Simulation summary

## the gas-phase protolysis AlH(CH3)2 + CH3CH(CH3)OH → Al(CH3CH(CH3)O)(CH3)2 + H2
ωB97M-V//ωB97X-D3(BJ) results
remark: this method missed its lab check on activation energies
activation enthalpy at 298 K (from separated reactants, singlet path): -37.3 kJ/mol

## protolytic elimination of HCl from Ta(CH3O)2Cl3 + CH3OH to form Ta(CH3O)3Cl2 in the gas phase
PBE0-D3(BJ)//ωB97X-D3(BJ) results
remark: the same calculation in ωB97M-V missed its lab check on activation energies; the saddle lies below the separated products
activation enthalpy at 298 K (from separated reactants, singlet path): -6.4 kJ/mol

## the gas-phase abstraction SiH2I2 + Br → SiHI2 + HBr
r2SCAN-D4//ωB97X-D3(BJ) results
remark: the same calculation in ωB97M-V missed its lab check on activation energies; the saddle lies below the separated products
activation enthalpy at 298 K (from separated reactants, doublet path): -43.8 kJ/mol

## protolytic ligand substitution of NbF5(g) with CH3C(O)OH(g) that produces Nb(CH3C(O)O)F4(g) and releases HF(g)
CCSD(T)//ωB97X-D3(BJ) results
remark: the same calculation in ωB97M-V missed its lab check on activation energies; its basis overbinds saddles with such heavy atoms, so the barrier is probably too low
activation enthalpy at 298 K (from separated reactants, singlet path): -18.2 kJ/mol